Computed values

Q: What does HSE06//r²SCAN+rVV10 give for GaN(0001) with 75% of the surface Ga atoms terminated by NH₂ and 25% by NH₃, after adsorption of 3.8 HCl/nm² (periodic surface cell, 1.05 nm² in area) (remark: a rebuilt layer, which a real surface needn't reach; the polar slab has an unscreened field)?
A: The surface-modification-induced change in vacuum level relative to the electrostatic potential at the slab center is 1.39 eV.

Q: What does r²SCAN+rVV10 give for the β-Si₃N₄ (10-10) facet taken from the bare state to a loading of 2.3 adsorbed HBr per nm² (periodic surface cell, 1.32 nm² in area) (remark: a rebuilt layer, which a real surface needn't reach)?
A: The surface-modification-induced change in vacuum level relative to the electrostatic potential at the slab center is -0.46 eV.